First-principles data

With LDA, we obtain for the (001) surface of Ba2NiO4 (I4/mmm) (12.9 Å film) (remark: doubtful: it includes the strain energy of another functional's geometry) a γ_surf of 0.4 J/m^2.
With r2SCAN+rVV10, we obtain for In substituting for V in VMoO5 (P4/n) (1 in 4) a lattice parameter a of 6.734 angstrom and a mean nearest-neighbor distance dNN of the dopant site of 2.101 angstrom.
With vdW-DF-cx, we obtain for Cu₂SeTe (I4̄2d) (remark: doubtful: it includes the strain energy of another functional's geometry) an E_form of 0.0 eV/atom.
With r2SCAN0, we obtain for a Ru atom occupying a Ti lattice site (RuTi) in beta-TiAl₂O₅ (Cmcm) (dopant: Ru, 16.7%) a calculated largest Eg near the Fermi energy of 3.440 eV, a calculated energy gap between occupied and unoccupied states of 3.440 eV, a net magnetic moment of the simulation cell (spin only) of 2 μB and a largest local spin magnetic moment μ_spin of 1.314 μB.
Calculations on a N atom occupying an O lattice site (NO) (6-fold site) in actinium oxide (Ac₂O₃) (P3̄m1) (1 of 27 replaced) with r²SCAN yield an energy of substitution of 5.3 eV.
With r²SCAN, we obtain for a Zn atom occupying a Ga lattice site (ZnGa) (5-fold site) in LaIrPtGa₂ intermetallic (Cmme) (1 of 12 replaced) an energy of substitution of 0.9 eV.
Calculations on an isolated sheet of 2H-CdI₂ (P3̄m1) (2-layer stack) with rev-vdW-DF2 yield an ionization potential of 6.4 eV.
With HSE06, we obtain for a slab model of the (112̄0) surface of ScInAl intermetallic (thickness: approx. 14 Å) a work function φ of 4.2 eV.
Calculations on a neutral vacancy on the S sublattice (VS) (site 6 of 7) in a sheet of Mo₃Nb₂S₇Se₃ (relative to the pure elements, supercell of 30 atoms) with MS-PBEl (remark: doubtful: it includes the strain energy of another functional's geometry) yield an energy of formation of 2.8 eV.
With PBEsol, we obtain for a Lu atom occupying a Sr lattice site (LuSr) in cubic perovskite SrSiO₃ (1 of 8 replaced) (remark: doubtful) a net magnetic moment of the simulation cell (spin only) of 0.406 μB and a largest local spin magnetic moment μ_spin of 0.023 μB.
Calculations on a (001)-oriented surface of cesium lithium lead selenide (CsLiPbSe₂) (C2/m) (9.8 Å thin film) with HSE03+SOC yield a conduction band minimum below the vacuum level of 2.2 eV.
Calculations on a (100)-oriented surface of palladium gallium arsenide (Pd₇GaAs₂) (I4/mmm) (3.9 Å thin film) with PBEsol yield a γ_surf of 1.3 J/m^2.
With PET-OMat-S (machine-learned potential), we obtain for a neutral La-on-Y antisite (site 1 of 2) in La12Y3In (P4/mmm) (32-atom cell, from the pure elements) an energy of formation of 0.0 eV.
With HSE06, we obtain for a neutral In-on-Ga antisite defect (InGa) (site 1 of 2) in indium gallium arsenide (In₂GaAs₃) (Pm) (relative to the pure elements, supercell of 24 atoms) (remark: doubtful: it includes the strain energy of another functional's geometry) an energy of formation of 0.2 eV.
Calculations on a neutral vacancy on the Ga sublattice (VGa) (site 8 of 8) in Ga₄NP₃ (Cm) (32 atoms/cell) with r²SCAN yield an average outward displacement of the defect's nearest neighbors of -0.139 angstrom and a max. displacement of host atoms of 0.750 angstrom.
Calculations on a neutral Cu-on-Au antisite defect (CuAu) in AuCu₃ intermetallic (P6₃/mmc) (24 atoms/cell) with HSE06 (remark: doubtful) yield an average DOS within approximately ±0.4 eV of the Fermi level of 0.256 states/eV per atom.
Calculations on the (11-20) surface of CaAu2AgZn2 (P-3m1) (8.9 Å film) with r²SCAN yield a calculated E_gap of 0.0 eV.
With HISS, we obtain for an Ir atom occupying a Pt lattice site (IrPt) (site 1 of 3) in platinum sulfide (PtS) (P4₂/m) (1 of 16 replaced) a calculated largest Eg near the Fermi energy of 1.886 eV, a calculated energy gap between occupied and unoccupied states of 1.886 eV, a net magnetic moment of the simulation cell (spin only) of 1 μB and a largest local spin magnetic moment μ_spin of 0.702 μB. In the lab, undoped PtS (tetragonal, B17, P42/mmc) shows an optical gap of 0.8 eV (polycrystal).
Calculations on Ga substituting for Ge in Li2ZnGeS4 (Pc) (1 in 4) with r²SCAN yield a lattice parameter a of 6.273 angstrom, a unit-cell edge length b of 6.503 angstrom, a lattice parameter c of 10.04 angstrom, an average distance from the dopant site to its 4 nearest neighbors of 2.272 angstrom and a change in average atomic volume of -0.090 %.
Calculations on a (110)-oriented BiCaS₂Br surface (C2/m) (7.7 Å thin film) with PBEsol yield a γ_surf of 0.4 J/m^2.
With HSE06, we obtain for the (010) surface of Pt5Ni (Cmmm) (17.4 Å film) a calculated E_gap of 0.0 eV.
With HSE06, we obtain for a (001)-oriented TiSiO₄ surface (P2₁/c) (9.5 Å thin film) an avg. NN distance rNN of 1.754 angstrom, a slab thickness between the outermost nuclei of 8.443 angstrom and a shortest interatomic distance of 1.673 angstrom.
Calculations on a slab model of the (100) surface of WCo₂Ni intermetallic (~9 Å thick ({110} of the parent tetragonal lattice), outermost Co replaced by Ir) with HSE06 yield a calculated E_gap of 0.0 eV.
With rVV10, we obtain for a W atom occupying a Ti lattice site (WTi) in titanium sulfide (TiS₃) (P2₁/m) (1 of 8 replaced) a calculated energy gap between occupied and unoccupied states of 0.050 eV.